formula  symmetry  case  functional  remark  result
BaGa3  P63/mmc  (10-11) surface, 14.5 Å film  vdW-DF3-opt2  -  electronic DOS in a window of about ±0.2 eV centered on the Fermi energy 0.640 states/eV per atom
Mg₃Se₂S  Pm  -  PET-OMAD-S+D3(BJ) (machine-learned potential)  -  transverse wave speed cT in a polycrystalline solid 1.989 km s⁻¹; θD^el 231.9 K
BaIrPtGa₂  P4/nmm  (100) surface plane, 8.7 Å thin film  DFT (PBEsol)  -  surface energy per unit area 1.09 J/m2
NbIr7  Fm-3m  neutral C interstitial, 32-atom cell, Ir-rich  DFT-LDA  doubtful: it includes the strain energy of another functional's geometry  E_form 1.52 eV